Computed values

- rhombohedral K4Tb3TmSe8 (R-3m): DFT-HSE06 (remark: 4f levels left out) calculated band gap 2.7 eV